Simulation summary

r²SCAN+U+rVV10 gives Cu2GaO4 (Imma) a formation energy from the elements of -1.17 eV/atom. r²SCAN+rVV10 predicts that the Sb2Se2S (0001) surface (P-3m1) has a surface energy of 0.15 J m-2. DFT-r2SCAN predicts that Cs2PtAs2 (Cmcm) has a net magnetization of 0.00 μ_B/atom. DFT-r2SCAN gives ordered Sc0.4Ga0.6N (P3m1) (remark: the magnetic order is undecided) a maximum on-site magnetic moment of 0.25 μB, a magnetization of 0.01 T, an absolute spin polarisation at the Fermi level of 50 % and an energy of the lowest non-ferromagnetic order relative to the ferromagnetic state of 1 meV per magnetic atom. r²SCAN+rVV10 predicts that (O2)Al2F8 (P21) has a formation energy from the elements of -2.62 eV/atom. DFT-r2SCAN predicts that LiInSe2 (P-4m2) has a ρ_calc of 4.45 g cm⁻³ and a cohesive energy per atom of 3.30 eV/atom. When LiInSe2 (orthorhombic, Pna21) is measured, the density is 4.47 g/cm³. r²SCAN+rVV10 gives Th3IrO4H4 (P4/mmm) a formation energy from the elements of -2.29 eV/atom. DFT-r2SCAN gives Na2MgMn2P2H2 (Cmce) a ρ_calc of 3.03 g cm⁻³ and a cohesive energy per atom of 2.99 eV/atom.